RbHg(NO2)3 [No. 146]
functional: r²SCAN
mass density: 4.31 g/cc
energy above the convex hull of competing phases: 109 meV per atom
atomisation energy per atom: 3.50 eV/atom

Hg2P2O7·2H2O [No. 2]
functional: r2SCAN+rVV10
mass density: 5.51 g/cc
energy above the convex hull of competing phases: 4 meV per atom
atomisation energy per atom: 4.07 eV/atom

Lu2In3Sn3 [No. 166]
functional: r2SCAN+rVV10
mass density: 9.04 g/cc
energy above the convex hull of competing phases: 43 meV per atom
atomisation energy per atom: 3.83 eV/atom
total DOS at the Fermi energy: 0.51 per eV per atom

BaCu2Ga [P63/mmc]
functional: r2SCAN+rVV10
mass density: 6.28 g/cc
energy above the convex hull of competing phases: 12 meV per atom
atomisation energy per atom: 3.62 eV/atom
total DOS at the Fermi energy: 0.47 per eV per atom

ThIrSi [I41md]
functional: r²SCAN
mass density: 11.94 g/cc
energy above the convex hull of competing phases: 9 meV per atom
atomisation energy per atom: 6.99 eV/atom
total DOS at the Fermi energy: 0.77 per eV per atom

K2BaGa9 [No. 119]
functional: GGA-PBEsol
mass density: 4.96 g/cc
total DOS at the Fermi energy: 0.42 per eV per atom

ThTe4 [No. 124]
functional: rev-vdW-DF2
mass density: 6.60 g/cc
energy above the convex hull of competing phases: 95 meV per atom
total DOS at the Fermi energy: 0.07 per eV per atom

LiCdBS3 [No. 9]
functional: r²SCAN
mass density: 3.13 g/cc
atomisation energy per atom: 3.79 eV/atom

germanium monotelluride [No. 166]
functional: r2SCAN+rVV10
mass density: 5.69 g/cc
energy above the convex hull of competing phases: 42 meV per atom
atomisation energy per atom: 3.31 eV/atom
experimental value: GeTe (R3m): density 6.14 g/cm³, cohesive energy 589 kJ/mol, or 3.05 eV per atom (heats of formation)

TlIn3Te2 [No. 156]
functional: r2SCAN+rVV10
mass density: 7.06 g/cc
atomisation energy per atom: 2.82 eV/atom
total DOS at the Fermi energy: 0.23 per eV per atom

AcTaO4 [No. 36]
functional: r²SCAN
mass density: 9.18 g/cc
energy above the convex hull of competing phases: -86 meV per atom
atomisation energy per atom: 7.34 eV/atom

Rb2Cu2TiS4 [P42/mcm]
functional: r²SCAN
mass density: 3.79 g/cc
energy above the convex hull of competing phases: -79 meV per atom
atomisation energy per atom: 4.11 eV/atom

Li2B [No. 63]
functional: r²SCAN
mass density: 1.00 g/cc
energy above the convex hull of competing phases: 38 meV per atom
atomisation energy per atom: 3.24 eV/atom
total DOS at the Fermi energy: 0.27 per eV per atom

La2SbCl2 [No. 164]
functional: r2SCAN+rVV10
mass density: 5.18 g/cc
energy above the convex hull of competing phases: 39 meV per atom
atomisation energy per atom: 4.92 eV/atom
total DOS at the Fermi energy: 0.53 per eV per atom

Li2CoIO6 [P-1]
functional: r2SCAN+U
mass density: 4.98 g/cc
energy above the convex hull of competing phases: 62 meV per atom

Ca(N3)2 [C2/c]
functional: r²SCAN
mass density: 2.05 g/cc
energy above the convex hull of competing phases: 137 meV per atom
atomisation energy per atom: 4.55 eV/atom
experimental value: Ca(N3)2 (Fddd): density 2.2 g/cm³